Computed values

We ran PET-OMat corrected by r2SCAN, by classical dynamics on ErFeF6 (Fm-3m) and found that its average linear CTE (300–800 K) is -1.2 10⁻⁶/K.
When cubic calcium hexafluorozirconate is calculated with PET-MAD corrected by r2SCAN, by classical dynamics, the average linear CTE (300–800 K) is -7.1 10⁻⁶/K.
We ran PET-OMat corrected by r2SCAN, by classical dynamics on CaNbF6 (R-3m) and found that its average linear CTE (300–800 K) is -1.8 10⁻⁶/K.